Computed values

| Formula | System | Method | Remark | Result |
|---|---|---|---|---|
| SiN:H (amorphous, H content 20 at.%, model Si₄₄N₆₂H₂₆) | reaction Si-H + H2S → Si-SH + H2 of one molecule with one Si-H bond, at one 1.47 Å bond picked for a low transition state, with the attacked Si bonded to 1 H and 3 N, and the leaving H to 1 Si | transition-state theory on r2SCAN+rVV10 | not checked against measurements; the glass is a bond-switching model; other bonds change too; no tunnelling or back reaction | log10 of the prefactor in s⁻¹ (including the zero-point term, 25 °C) 12.7; log10 of the rate constant in s⁻¹ (once the molecule is beside the bond, 400 °C) -3.3; log10 of the rate per bond in s⁻¹ (in equilibrium with the gas at 1 bar, 400 °C) -4.8; log10 of the prefactor in s⁻¹ (including the zero-point term, 400 °C) 12.1; log10 of the rate constant in s⁻¹ (once the molecule is beside the bond, 900 °C) 3.1; log10 of the rate per bond in s⁻¹ (in equilibrium with the gas at 1 bar, 900 °C) -0.3 |
| phosphosilicate glass with one P to eight Si (modelled as Si32P4O74) | reaction Si-O + HCl → Si-Cl + H-O of one molecule with one Si-O bond, at one 1.63 Å bond picked for a low transition state, with the attacked Si bonded to 4 O, and the leaving O to 2 Si at an angle of 127° to the bond | transition-state theory on r2SCAN+rVV10 | not checked against measurements; the glass is a bond-switching model; rough, as the saddle's unstable mode wasn't resolved; no tunnelling or back reaction | log10 of the prefactor in s⁻¹ (including the zero-point term, 25 °C) 11.8; log10 of the rate constant in s⁻¹ (once the molecule is beside the bond, 400 °C) 4.6; log10 of the rate per bond in s⁻¹ (in equilibrium with the gas at 1 bar, 400 °C) 0.5; log10 of the prefactor in s⁻¹ (including the zero-point term, 400 °C) 11.7; log10 of the rate constant in s⁻¹ (once the molecule is beside the bond, 900 °C) 7.5; log10 of the rate per bond in s⁻¹ (in equilibrium with the gas at 1 bar, 900 °C) 2.6 |
| amorphous Hf2Si2O5N2 | reaction Hf-N + H2O → Hf-OH + H-N of one molecule with one Hf-N bond, at one 2.17 Å bond picked as typical, with the attacked Hf bonded to 3 N and 5 O, and the leaving N to 1 Si and 3 Hf at angles of 90°, 109° and 125° to the bond | transition-state theory on r2SCAN+rVV10 | not checked against measurements; a learned potential made the glass; other bonds change too; the attacked bond doesn't fully break; a higher saddle may lie on the way; no tunnelling or back reaction | log10 of the prefactor in s⁻¹ (including the zero-point term, 25 °C) 14.5; log10 of the prefactor in s⁻¹ (including the zero-point term, 400 °C) 13.8; log10 of the prefactor in s⁻¹ (including the zero-point term, 900 °C) 13.7 |
| SiBCN (amorphous, 8 at% H, model formula Si₂₈B₂₄N₅₄C₈H₁₀) | reaction Si-N + H2 → Si-H + H-N of one molecule with one Si-N bond, at one 1.74 Å bond picked as typical, with the attacked Si bonded to 4 N, and the leaving N to 1 B and 2 Si at angles of 116° and 121° to the bond | transition-state theory on r2SCAN+rVV10 | not checked against measurements; the glass is a bond-switching model; other bonds change too; the attacked bond doesn't fully break; no tunnelling or back reaction | log10 of the prefactor in s⁻¹ (including the zero-point term, 25 °C) 12.3; log10 of the prefactor in s⁻¹ (including the zero-point term, 400 °C) 12.1; log10 of the prefactor in s⁻¹ (including the zero-point term, 900 °C) 11.9 |
| 7 at.% F-doped silica glass (SiOF) modeled as Si₃₆F₈O₆₈ | reaction Si-O + NH3 → Si-NH2 + H-O of one molecule with one Si-O bond, at one 1.62 Å bond picked as typical, with the attacked Si bonded to 4 O, and the leaving O to 2 Si at an angle of 150° to the bond | transition-state theory on r2SCAN+rVV10 | not checked against measurements; the glass is a bond-switching model; no tunnelling or back reaction | log10 of the prefactor in s⁻¹ (including the zero-point term, 900 °C) 10.8 |
| porous organosilicate glass (SiCOH) with a CH3:Si ratio of 2:3 (Si₂₇C₁₈O₄₅H₅₄ model) | reaction Si-CH3 + HF → Si-F + CH4 of one molecule with one Si-CH3 bond, at one 1.84 Å bond picked for a low transition state, with the attacked Si bonded to O at 1.62, O at 1.62, O at 1.63 and C at 1.84 Å, and the leaving C to H at 1.09, H at 1.09, H at 1.10 and Si at 1.84 Å at angles of 110°, 111° and 111° to the bond | transition-state theory on r2SCAN+rVV10 | not checked against measurements; the glass is a bond-switching model; no tunnelling or back reaction | log10 of the prefactor in s⁻¹ (including the zero-point term, 25 °C) 13.6; log10 of the rate constant in s⁻¹ (once the molecule is beside the bond, 400 °C) -0.1; log10 of the rate per bond in s⁻¹ (in equilibrium with the gas at 1 bar, 400 °C) -3.6; log10 of the prefactor in s⁻¹ (including the zero-point term, 400 °C) 12.7; log10 of the rate constant in s⁻¹ (once the molecule is beside the bond, 900 °C) 5.0; log10 of the rate per bond in s⁻¹ (in equilibrium with the gas at 1 bar, 900 °C) 0.5 |
| amorphous Si₃₆N₂₂C₂₈H₅₄ (SiCN:H, [H] = 39 at.%) | reaction Si-N + H2 → Si-H + H-N of one molecule with one Si-N bond, at one 1.79 Å bond picked for a low transition state, with the attacked Si bonded to 1 N and 3 C, and the leaving N to 3 Si at angles of 106° and 115° to the bond | transition-state theory on r2SCAN+rVV10 | not checked against measurements; the glass is a bond-switching model; other bonds change too; the highest of 2 saddles; rough, as the saddle's unstable mode wasn't resolved; no tunnelling or back reaction | log10 of the prefactor in s⁻¹ (including the zero-point term, 25 °C) 6.7; log10 of the rate constant in s⁻¹ (once the molecule is beside the bond, 400 °C) -5.4; log10 of the rate per bond in s⁻¹ (in equilibrium with the gas at 1 bar, 400 °C) -7.2; log10 of the prefactor in s⁻¹ (including the zero-point term, 400 °C) 7.6; log10 of the rate constant in s⁻¹ (once the molecule is beside the bond, 900 °C) 0.2; log10 of the rate per bond in s⁻¹ (in equilibrium with the gas at 1 bar, 900 °C) -1.6 |
| amorphous organosilicate dielectric (SiCOH) with a CH₂ bridge fraction of 0.25 (model composition Si₃₂C₁₆O₄₈H₃₂) | reaction Si-O + NH3 → Si-NH2 + H-O of one molecule with one Si-O bond, at one 1.62 Å bond picked for a low product, with the attacked Si bonded to 4 O, and the leaving O to 2 Si at an angle of 131° to the bond | transition-state theory on r2SCAN+rVV10 | not checked against measurements; the glass is a bond-switching model; no tunnelling or back reaction | log10 of the prefactor in s⁻¹ (including the zero-point term, 900 °C) 10.1 |
| MgSiO₃ with an amorphous structure | reaction Si-O + H2O → Si-OH + H-O of one molecule with one Si-O bond, at one 1.6 Å bond picked for a low transition state, with the attacked Si bonded to 4 O, and the leaving O to 1 Si and 3 Mg at angles of 116°, 118° and 139° to the bond | transition-state theory on r2SCAN+rVV10 | not checked against measurements; a learned potential made the glass; other bonds change too; includes the molecule's move from another atom, where it may react more easily; rough, as the saddle's unstable mode wasn't resolved; the attacked bond doesn't fully break; no tunnelling or back reaction | log10 of the prefactor in s⁻¹ (including the zero-point term, 25 °C) 13.4; log10 of the prefactor in s⁻¹ (including the zero-point term, 400 °C) 13.4; log10 of the prefactor in s⁻¹ (including the zero-point term, 900 °C) 13.4 |
| InGaZnO₄ with an amorphous structure | reaction In-O + H2O → In-OH + H-O of one molecule with one In-O bond, at one 2.12 Å bond picked for a low transition state, with the attacked In bonded to 6 O, and the leaving O to 1 Zn and 2 In at angles of 116° and 138° to the bond | transition-state theory on r2SCAN+rVV10 | not checked against measurements; a learned potential made the glass; other bonds change too; includes the molecule's move from another atom, where it may react more easily; the attacked bond doesn't fully break; no tunnelling or back reaction | log10 of the prefactor in s⁻¹ (including the zero-point term, 25 °C) 14.1; log10 of the prefactor in s⁻¹ (including the zero-point term, 400 °C) 13.4; log10 of the prefactor in s⁻¹ (including the zero-point term, 900 °C) 13.2 |
| non-crystalline SiC hydrogenated to 42 at.% H (cell formula Si₄₀C₄₄H₆₀) | reaction Si-Si + HF → Si-F + H-Si of one molecule with one Si-Si bond, at one 2.4 Å bond picked as typical, with the attacked Si bonded to 1 H, 1 C and 2 Si, and the leaving Si to 3 C and 1 Si at angles of 89°, 111° and 119° to the bond | transition-state theory on r2SCAN+rVV10 | not checked against measurements; the glass is a bond-switching model; other bonds change too; the highest of 2 saddles; no tunnelling or back reaction | log10 of the prefactor in s⁻¹ (including the zero-point term, 900 °C) 12.7 |
| MgAl₂O₄ with an amorphous structure | reaction Mg-O + H2O → Mg-OH + H-O of one molecule with one Mg-O bond, at one 2.14 Å bond picked for a low product, with the attacked Mg bonded to 5 O, and the leaving O to 2 Al and 2 Mg at angles of 106°, 116° and 130° to the bond | transition-state theory on r2SCAN+rVV10 | not checked against measurements; a learned potential made the glass; other bonds change too; no tunnelling or back reaction | log10 of the prefactor in s⁻¹ (including the zero-point term, 25 °C) 12.7; log10 of the prefactor in s⁻¹ (including the zero-point term, 400 °C) 12.9; log10 of the prefactor in s⁻¹ (including the zero-point term, 900 °C) 13.0 |
| amorphous hydrogenated silicon-rich nitride (SiN:H) with 13 atomic percent hydrogen (simulation cell Si₅₂N₅₆H₁₆) | reaction Si-N + HF → Si-F + H-N of one molecule with one Si-N bond, at one 1.75 Å bond picked for a low transition state, with the attacked Si bonded to 3 N and 1 Si, and the leaving N to 3 Si at angles of 113° and 116° to the bond | transition-state theory on r2SCAN+rVV10 | not checked against measurements; the glass is a bond-switching model; rough, as the saddle's unstable mode wasn't resolved; the attacked bond doesn't fully break; no tunnelling or back reaction | log10 of the prefactor in s⁻¹ (including the zero-point term, 25 °C) 13.5; log10 of the rate constant in s⁻¹ (once the molecule is beside the bond, 400 °C) 9.6; log10 of the rate per bond in s⁻¹ (in equilibrium with the gas at 1 bar, 400 °C) 8.3; log10 of the prefactor in s⁻¹ (including the zero-point term, 400 °C) 12.8; log10 of the rate constant in s⁻¹ (once the molecule is beside the bond, 900 °C) 10.8; log10 of the rate per bond in s⁻¹ (in equilibrium with the gas at 1 bar, 900 °C) 7.2 |
| SiOCN (amorphous, 11 at% H, model formula Si₄₀O₄₀N₁₈C₁₀H₁₄) | reaction Si-O + H2O → Si-OH + H-O of one molecule with one Si-O bond, at one 1.62 Å bond picked as typical, with the attacked Si bonded to 3 O and 1 N, and the leaving O to 2 Si at an angle of 120° to the bond | transition-state theory on r2SCAN+rVV10 | not checked against measurements; the glass is a bond-switching model; the attacked bond doesn't fully break; no tunnelling or back reaction | log10 of the prefactor in s⁻¹ (including the zero-point term, 25 °C) 13.0; log10 of the rate constant in s⁻¹ (once the molecule is beside the bond, 400 °C) -4.8; log10 of the rate per bond in s⁻¹ (in equilibrium with the gas at 1 bar, 400 °C) -7.5; log10 of the prefactor in s⁻¹ (including the zero-point term, 400 °C) 12.1; log10 of the rate constant in s⁻¹ (once the molecule is beside the bond, 900 °C) 2.1; log10 of the rate per bond in s⁻¹ (in equilibrium with the gas at 1 bar, 900 °C) -2.2 |
| OSG network (SiCOH) of composition Si₃₀C₁₀O₅₅H₃₀ with a third as many CH3 groups as silicon atoms | reaction Si-CH3 + HCl → Si-Cl + CH4 of one molecule with one Si-CH3 bond, at one 1.83 Å bond picked as typical, with the attacked Si bonded to 3 O and 1 C, and the leaving C to 3 H and 1 Si at angles of 110°, 110° and 112° to the bond | transition-state theory on r2SCAN+rVV10 | not checked against measurements; the glass is a bond-switching model; no tunnelling or back reaction | log10 of the prefactor in s⁻¹ (including the zero-point term, 25 °C) 13.2; log10 of the rate constant in s⁻¹ (once the molecule is beside the bond, 400 °C) -0.8; log10 of the rate per bond in s⁻¹ (in equilibrium with the gas at 1 bar, 400 °C) -7.8; log10 of the prefactor in s⁻¹ (including the zero-point term, 400 °C) 12.9; log10 of the rate constant in s⁻¹ (once the molecule is beside the bond, 900 °C) 4.9; log10 of the rate per bond in s⁻¹ (in equilibrium with the gas at 1 bar, 900 °C) -2.1 |
| a-SiO_x with x = 1.75 (simulation cell: Si₄₀O₇₀) | reaction Si-Si + H2O → Si-OH + H-Si of one molecule with one Si-Si bond, at one 2.35 Å bond picked for a low product and as typical, with the attacked Si bonded to 3 O and 1 Si, and the leaving Si to 3 O and 1 Si at angles of 102°, 103° and 132° to the bond | transition-state theory on r2SCAN+rVV10 | not checked against measurements; the glass is a bond-switching model; other bonds change too; no tunnelling or back reaction | log10 of the prefactor in s⁻¹ (including the zero-point term, 900 °C) 11.9 |